DFT results

CsClF6 [R-3, no. 148], -0.8% biaxial strain in the (0001) plane
functional: r²SCAN
mean electronic relative permittivity: 2.445
long-wavelength refractive index (mean over directions): 1.564
birefringence (extraordinary less ordinary index): 0.013

Ga2HgSe2Te2 [C2, no. 5]
functional: GGA-PBEsol
elastic Debye temperature: 187.4 K

Y4NS3 [I4/mmm]
functional: r²SCAN
density of states within about 0.2 eV of the Fermi level: 0.354 states/eV per atom

Ta2CrFe [P4/mmm]
functional: HSE
remark: doubtful
lowest optical phonon at the zone centre (negative if imaginary): 97.79 cm⁻¹